Computed values

| Compound | Space group | System | Functional | Result |
|---|---|---|---|---|
| tetragonal In5Bi3O(112) surface | I4/mcm | - | r²SCAN+rVV10 | surface energy γ 0.45 J m⁻² |
| LiCaH3 | P63/mmc | - | HSE | computed Eg 1.76 eV |
| SrCaPrSbO6 | P-1 | (100) surface | r²SCAN | surface energy γ 1.19 J m⁻² |
| tetragonal BiNb7B8O32 | I-42m | - | r²SCANh | magnetic moment per atom 0.00 Bohr magnetons per atom |